First-principles data

Calculations on CaPd2As2 [I4/mmm] with r2SCAN yield a plasma frequency of 4.98 eV, a rms Fermi velocity of 7.13 ×10⁵ m/s, a resistivity times mean free path of 14.4 ×10⁻¹⁶ Ω m², a lowest plasma frequency of 4.42 eV, a highest plasma frequency of 5.93 eV and a resistivity times mean free path along best axis of 10.6 ×10⁻¹⁶ Ω m².